Task: estimate the transition-state theory on r2SCAN+rVV10 result for the reaction O-H* + GaMe3 → O-GaMe2* + CH4 (GaMe3 = trimethylgallium) on amorphous SiO2 with 4.1 OH per 100 Å² of surface (lateral cell area 1.45 nm², under 10 Pa of gas) (remark: this method missed its lab check on sticking probabilities; one patch of a glass that a learned potential made; the slab has a lower form).
Answer: activation energy for reaction out of the adsorbed state from the Arrhenius equation at 250 °C 0.26 eV, log10(A / s⁻¹) for the reaction from the adsorbed state at 250 °C 12.7, common logarithm of the forward reaction rate coefficient (per second, from the adsorbed state) at 250 °C 10.2, log10 of the backward rate constant (s⁻¹) at 250 °C -1.6 and log10 of the reactive sticking probability at 250 °C -1.1